Rb2Zn3GeAs4 in C222, no. 21
functional: r2SCAN meta-GGA
modulus of rigidity (G): 15 GPa
elastic modulus (E): 38 GPa